Computed values

LDA run on VO (R-3m, no. 166), C2/m before relaxation (remark: doubtful: it includes the strain energy of another functional's geometry) finished: energy relative to the R-3m structure = 1.22 meV/atom